Calculated properties

H-covered 4H-SiC(0001) face (H:Si = 1:1 in the top layer) after 1.0 H per nm² are replaced by I, reaction H(surface) + 1/2 I2(g) → I(surface) + 1/2 H2(g), 0.98 nm² cell
functional: RPBE//r²SCAN+rVV10
remark: r2SCAN+rVV10 missed its lab check on metals; on the hexagonally stacked one of this polytype's two terraces
mean differential reaction energy over the range from zero to this coverage: -0.44 eV

initially bare Si(111), with adatoms and rest atoms (2×2), after adsorbing 15.6 Br per nm², reaction 1/2 Br2(g) → Br(surface), 1.53 nm² cell
functional: RPBE//r²SCAN+rVV10
remark: r2SCAN+rVV10 missed its lab check on metals; a rebuilt layer, which a real surface needn't reach
mean differential reaction energy over the range from zero to this coverage: -1.08 eV
mean ΔE_rxn from 11.7 nm⁻² up to this coverage: -0.57 eV